Task: estimate the PBEsol result for an O_N center (site 2 of 2) in δ3-MoN (O doping level: 4.17%).
Answer: density of states within about 0.4 eV of the Fermi level 0.391 states/eV per atom

Q: What does r²SCAN give for a two-dimensional structure of ordered GaTe0.25Se0.75 (space group #8) (2 ML)?
A: The electron affinity is 3.7 eV.

Q: What does PBE give for the (111) face of L12 Fe3Pt (space group #221) (8.6 Å slab)?
A: The density of states within about 0.2 eV of the Fermi level is 1.197 states/eV per atom, the spin polarisation near the Fermi level is -77.98 % and the largest spin moment on one atom is 2.905 μB.

Task: estimate the PBE result for an Ir_Co center in MnFe6Co (space group #123) (site fraction 1/4).
Answer: substitution energy 0.1 eV

Q: What does PBEsol give for the (110) surface of SnSi3 (space group C2/m) (3.9 Å film, hydrogen-capped)?
A: The electron affinity is 2.8 eV.

Q: What does PBEsol give for the (11-20) face of TlYS2 (space group #166) (7.9 Å slab)?
A: The electron affinity is 2.9 eV.

Task: estimate the PBE result for the (11-20) face of ordered In0.2Ga0.8P0.6As0.4 (space group #160) (6.0 Å slab).
Answer: electron affinity 4.7 eV

Task: estimate the r²SCAN result for the (0001) surface of hcp Ru (space group P63/mmc) (12.9 Å film).
Answer: surface energy 2.8 J/m2

Task: estimate the LDA result for an In_Zn center (site 1 of 4) in ordered Hg0.5Zn0.5S0.75Se0.25 (space group #156) (site fraction 1/12) (remark: doubtful: it includes the strain energy of another functional's geometry).
Answer: substitution energy 0.9 eV

Q: What does PBEsol give for a Re_Ga^0 center in ordered ReNi2Ga0.5Al0.5 (space group #12) (32-atom supercell)?
A: The density of states within about 0.4 eV of the Fermi level is 1.058 states/eV per atom.

Task: estimate the MS2 result for the (010) face of ordered GeS0.5Te0.5 (space group #8) (8.1 Å slab).
Answer: calculated band gap 1.0 eV

Q: What does r²SCAN give for a Te_i^0 center in WSTe (space group #156) (36-atom supercell)?
A: The density of states within about 0.4 eV of the Fermi level is 0.075 states/eV per atom.